At the r2SCAN+rVV10//rev-vdW-DF2 level, the reaction Ni(iPr-amd)* + H* → Ni* + HiPr-amd* on Si-terminated NiSi2(111) (HiPr-amd: N,N'-diisopropylacetamidine, iPr-amd: N,N'-diisopropylacetamidinate) (remark: this method puts whole depositions too far uphill) shows a reaction energy at infinite separation of the adsorbed species of 0.83 eV.